Calculated properties

crystal	symmetry	theory	G_Hill [GPa]	E_Hill [GPa]	C11 [GPa]	C12 [GPa]	C13 [GPa]	C33 [GPa]
CoMn5	P-62m, #189	MEAM (force field)	39.35	108.5	207.5	128.0	109.2	226.3
Pb7S6Te	R-3m, #166	PET-MAD-S 1.6 (machine-learned potential)	25.89	66.84	86.30	30.70	42.90	73.91